First-principles data

Formula  Space group  Case  Method  Result
orthorhombic TiAlN2  Pmma  -  HSE06  electronic DOS in a window of about ±0.4 eV centered on the Fermi energy 0.262 states/eV per atom
monoclinic Mo16AgAu  C2/m  +1.6% axial strain along [100] at fixed cross-section  PBEsol  electronic DOS in a window of about ±0.4 eV centered on the Fermi energy 0.868 states/eV per atom; strain energy 3.734 meV per atom; σ (uniaxial, tension positive) 4.762 GPa
rhombohedral YZrTiNi9  R3m  (0001) in-plane biaxial strain of +1%  vdW-DF2  electronic DOS in a window of about ±0.4 eV centered on the Fermi energy 1.102 states/eV per atom
cubic LiScPdGe  P-43m  -  PBEsol  electronic DOS in a window of about ±0.4 eV centered on the Fermi energy 0.460 states/eV per atom
monoclinic Sc6SnTe4S  C2/m  cell parameters taken from Sc6GeTe4S  OFR2  electronic DOS in a window of about ±0.4 eV centered on the Fermi energy 0.523 states/eV per atom
orthorhombic TaCo6Si5  Cmmm  at a pressure of 6 GPa  HSE06  electronic DOS in a window of about ±0.4 eV centered on the Fermi energy 0.284 states/eV per atom
orthorhombic TiNbMoCu  Pmmm  +1.5% biaxial (001) strain at constant perpendicular cell length  BLYP  electronic DOS in a window of about ±0.4 eV centered on the Fermi energy 0.907 states/eV per atom
hexagonal ScCo2C  P6222  at a pressure of 7.5 GPa  PBEsol  electronic DOS in a window of about ±0.4 eV centered on the Fermi energy 0.829 states/eV per atom
hexagonal TaTe2  P-6m2  -  HSE06+D3(BJ)  electronic DOS in a window of about ±0.4 eV centered on the Fermi energy 0.567 states/eV per atom
orthorhombic InYSe2  Cmme  cell parameters taken from InYS2  r2SCAN  electronic DOS in a window of about ±0.4 eV centered on the Fermi energy 0.190 states/eV per atom
cubic Mn2Co21B6  Fm-3m  (001) in-plane biaxial strain of +1.5%  PBEsol  electronic DOS in a window of about ±0.4 eV centered on the Fermi energy 1.224 states/eV per atom; spin polarization near the Fermi level -23.41 %; maximum spin magnetic moment on a single atom 2.475 Bohr magnetons; strain energy 5.125 meV per atom; mean in-plane stress σ_∥ (positive = tensile) 5.706 GPa
Cu3W13  Amm2  -  r2SCAN  electronic DOS in a window of about ±0.4 eV centered on the Fermi energy 0.664 states/eV per atom
1T-TaS2  P-3m1  -  MN15-L  electronic DOS in a window of about ±0.4 eV centered on the Fermi energy 0.450 states/eV per atom
orthorhombic HfZr2Ru4Ge2Si2  Immm  -  r2SCAN+D3(BJ)  electronic DOS in a window of about ±0.4 eV centered on the Fermi energy 0.563 states/eV per atom
trigonal InAl2B5N8  P3m1  -  LDA  electronic DOS in a window of about ±0.4 eV centered on the Fermi energy 0.189 states/eV per atom
cubic WPd3  Pm-3m  -  PBEsol  electronic DOS in a window of about ±0.4 eV centered on the Fermi energy 1.410 states/eV per atom; Hill-averaged shear modulus G_H 69.93 GPa; E_Hill 191.9 GPa; elastic stiffness c11 327.9 GPa; elastic stiffness c12 210.2 GPa; elastic stiffness c44 78.47 GPa
tetragonal Sr2PtAuGa12  I4/mmm  +3% biaxial (100) strain at constant perpendicular cell length  TASK  electronic DOS in a window of about ±0.4 eV centered on the Fermi energy 0.263 states/eV per atom
orthorhombic Mg4NiRhCo2Sb4  I222  -  PBEsol  electronic DOS in a window of about ±0.4 eV centered on the Fermi energy 0.609 states/eV per atom; spin polarization near the Fermi level -7.77 %; maximum spin magnetic moment on a single atom 0.826 Bohr magnetons
Sr4Ru2CoNiSi4  C2  -  r2SCAN+rVV10  electronic DOS in a window of about ±0.4 eV centered on the Fermi energy 0.612 states/eV per atom; energy relative to the I-42m ordering 9.501 meV per atom
trigonal Ti2SiWC4  P3m1  -  PBEsol  electronic DOS in a window of about ±0.4 eV centered on the Fermi energy 0.337 states/eV per atom
rhombohedral Ge5Te6  R-3m  (0001) in-plane biaxial strain of +2%  optB88-vdW  electronic DOS in a window of about ±0.4 eV centered on the Fermi energy 0.519 states/eV per atom
monoclinic Ti2ZrMoS8  P2/m  -  mBEEF  electronic DOS in a window of about ±0.4 eV centered on the Fermi energy 0.243 states/eV per atom; spin polarization near the Fermi level 52.36 %; maximum spin magnetic moment on a single atom 1.569 Bohr magnetons
tetragonal Zr4NiGa  P4/mcc  at a pressure of 12 GPa  PBEsol  electronic DOS in a window of about ±0.4 eV centered on the Fermi energy 1.093 states/eV per atom
trigonal Ti5Co7  P-3m1  -  PBEsol  electronic DOS in a window of about ±0.4 eV centered on the Fermi energy 1.316 states/eV per atom; spin polarization near the Fermi level -6.58 %; maximum spin magnetic moment on a single atom 0.800 Bohr magnetons